Calculated properties

## amorphous InGaZnO_x (In/Ga/Zn molar ratio 2/1/2), O atom (bonded to 4 In; 3.94 Å from the defect) at interstitial H (charge -1; as a hydroxyl; nearest metals In at 2.6 Å, In at 2.6 Å, Zn at 2.8 Å, In at 2.9 Å and Zn at 3.1 Å)
LAK on r2SCAN geometries results
remark: such values missed their lab check; a learned potential made the glass; it may ionize in a larger cell; metals trap two of the electrons, and in HSE06 such forms are almost never as stable as charge +1
¹⁷O C_Q: -2.26 MHz

## α-cristobalite SiO2(101) with 4.9 single silanols per nm², reaction O-GaMe2* + AcOH → O-GaMe(OAc)* + CH4 (co-reactant's ligand exchange; following O-H* + GaMe3 → O-GaMe2* + CH4; the grafted Ga is bonded to one O and one OH of the surface), 1.63 nm² cell
r2SCAN+rVV10 results
remark: charges from the smooth valence density
Bader charge on the reacting Ga atom in the transition state: 1.59 e
Bader charge on the reacting C atom in the transition state: -0.55 e
Bader charge on the reacting H atom in the transition state: 0.45 e

## amorphous InGaZnO_x (In/Ga/Zn molar ratio 1/2/1), O atom (bonded to 3 Ga at 1.84 to 1.91 Å), quenched sample no. 5, free of defects
r2SCAN meta-GGA results
remark: such values missed their lab check; a learned potential made the glass
¹⁷O C_Q: 4.31 MHz
electric-field-gradient (EFG) asymmetry η: 0.47

## amorphous InGaZnO_x (In/Ga/Zn molar ratio 2/1/1), In atom (bonded to 6 O; 3.56 Å from the defect) at two interstitial H from a split H2 (charge 0; as one H on metal and a hydroxyl; the metals nearest to either H are In at 1.7 Å, Zn at 2.5 Å, Ga at 2.6 Å, In at 2.6 Å and Ga at 3.0 Å)
LAK on r2SCAN geometries results
remark: such values missed their lab check, which had only other elements; a learned potential made the glass; the structure isn't a minimum in HSE06
¹¹⁵In nuclear quadrupole coupling constant (C_Q): 324 MHz

## chlorine substituting for oxygen in amorphous indium gallium zinc oxide (In:Ga:Zn = 2:3:1), on a fourfold-coordinated O site with Ga (1.94, 2.06 Å) and In (2.23, 2.37 Å) neighbors in the defect-free host
r2SCAN meta-GGA results
remark: a learned potential made the glass; not checked against measurements; one site in one model
Fermi level, counted upwards from the conduction band minimum, at which the ion takes two electrons and parts into a neutral O vacancy and a distant ion (charge +1): 1.03 eV

## Ru(CH3C(CH)CHC(CH2)CH3) adsorbed on Ru(10-15) precovered with 13.3 O per nm², supercell area of 1.35 nm²
RPBE//rev-vdW-DF2 results
remark: the same calculation in rev-vdW-DF2 missed its lab check on clean surfaces; the layer rearranges into a higher form than its reference, and a lower one may exist; the search may have missed a lower arrangement of the layer
formation energy referenced to solid Ru and gas-phase CH4 and H2: 9.25 eV

## OH-terminated Si(111) face (OH:Si = 1:1 in the top layer) after 5.2 OH per nm² are replaced by F, 1.15 nm² supercell
HSE06//r2SCAN+rVV10 results
remark: r2SCAN+rVV10 missed its lab check on level shifts
vacuum-level shift ΔE_vac from the unmodified surface, with the slab-interior potential as reference: 1.36 eV

## TiAl3 in I4/mmm, one S atom captured by the Al monovacancy, symmetry-distinct Al site of lowest energy, 4 S–Ti and 8 S–Al contacts
PBEsol on rescaled r2SCAN geometries results
remark: not checked against measurements
binding energy of interstitial sulfur to the vacancy excluding ZPE (positive for attraction): 4.55 eV
S–vacancy binding energy (relative to interstitial S, positive for attraction, with r2SCAN ZPE correction): 4.58 eV

## amorphous InGaZnO4 of low density (4.75 g/cm³), O atom (neighbours Zn at 1.96 Å (which has 4 O), In at 2.28 Å (5 O), In at 2.30 Å (6 O), In at 2.31 Å (3 O); 3.04 Å from the defect) at an O vacancy with one H 3.0 Å away (charge -1; as H on metal; the missing O was bonded to 2 In and 1 Zn; the metals nearest to the vacant site are In at 1.4 Å, In at 2.4 Å, Zn at 2.6 Å, Ga at 3.1 Å and In at 3.7 Å)
HSE06 on r2SCAN geometries results
remark: such values missed their lab check; a learned potential made the glass; metals trap two of the electrons, and in HSE06 such forms are almost never as stable as charge +1; the sign means little, as η is near 1
¹⁷O C_Q: -2.08 MHz
electric-field-gradient (EFG) asymmetry η: 0.90

## bare Ni(111) slab, surface Ni atom (bonded to 9 Ni, and to Mo of the adsorbate; level with the adsorbate-free surface's top heavy atom) beside the adsorbed product of the step MoO2Cl2 → MoO2Cl* + Cl*, surface coverage 1.20 nm⁻²
r2SCAN+rVV10 results
remark: the product may have lower forms
shortest Ni-Ni bond distance: 2.41 Å
maximum bond distance r_max(Ni–Ni): 2.55 Å
Ni(surface)-Mo(adsorbate) bond distance: 2.32 Å

## MgO in Fm-3m, Al on Mg's site next to Ga on Mg's site, charge 0, atom: Ga with 6 O at 2.28 to 2.34 Å and 5 Mg at 2.93 to 2.95 Å, part of the defect
r2SCAN meta-GGA results
ground-state Bader charge of Ga: 0.73 e

## thermal atomic layer deposition of NiSi on NiSi(010) (Ni/Si-terminated, axes b < a < c), first dose CpNi(allyl), second dose SiH3CH3, doses: 10 Pa for 2 s then 100 Pa for 10 s, with 5 s purges
a mean-field microkinetic model on RPBE//rev-vdW-DF2 (worse than guessing on published processes) results
remark: this model missed its lab check; growth from the precursor alone may be false; the precursor already loosens a ligand as it lands; the model has no sink for the precursor's carbon, so any that stays limits growth; saturation is unsure, as dense layers rebuild the surface; no growth of NiSi, with solid C favoured; that may be false, as this functional puts deposition too far uphill
net Ni loading per cycle at T = 100 °C: 0.00 atoms/nm²
net Si loading per cycle at T = 100 °C: 0.00 atoms/nm²

## protonolysis reaction SnCl4(g) + HBr(g) → SnBrCl3(g) + HCl(g)
transition-state theory with Eckart tunneling on PW6B95-D3(BJ)//ωB97X-D3(BJ) results
remark: the same calculation in ωB97M-V missed its lab check on rates
log10 k_HPL at 100 °C (k in cm³/molecule/s): -22.2
log10 k_HPL at 200 °C (k in cm³/molecule/s): -20.2
log10 k_HPL at 300 °C (k in cm³/molecule/s): -18.9
log10 k_HPL at 400 °C (k in cm³/molecule/s): -17.9

## AlN, V_N-V_Al pair, net spin moment: 1 μB for charge +1, 0 μB for charge 0, metastable defect configuration for charge 0
DD-r2SCAN + one-dimensional multiphonon theory with HSE06 coupling results
remark: from an extrapolated curve; such values missed their lab check badly, and real capture can be far faster
hole capture cross section by direct multiphonon emission at room temperature for the defect in charge state 0: 1.5e-20 cm²

## Si3N4(0001) (β phase, NH2 coverage: 6.0 nm⁻², NH coverage: 6.0 nm⁻²), one impact of a neutral 50 eV Ar atom, incident along the normal, aimed at a point 0.1 Å from the highest Si atom, on a line that passes 0.52 Å from H 0.9 Å above the top and 0.98 Å from N at the top, slab at 0 K
r2SCAN molecular dynamics results
remark: not checked against measurements; one trajectory, not a mean
final kinetic energy of the scattered Ar atom: 3.25 eV
kinetic energy of reflected argon normalised to its impact energy (E/E0): 6.5 %
angle between the outgoing direction of the reflected Ar and the surface normal: 15 degrees
lab-frame scattering angle of reflected Ar w.r.t. its incident direction: 165 degrees

## amorphous indium-zinc oxide (1:5 In:Zn), O atom (neighbours Zn at 1.93 Å (which has 4 O), Zn at 1.96 Å (4 O), Zn at 2.00 Å (4 O), In at 2.15 Å (5 O)), defect-free, melt-quenched sample 3, broadened by 1 eV, energy scale aligned to the experimental peak of ZnO
r2SCAN with half a core hole results
remark: such values missed their lab check; a learned potential made the glass
X-ray absorption peak energy Ep (O K edge, 5th of 5 peaks): 543.3 eV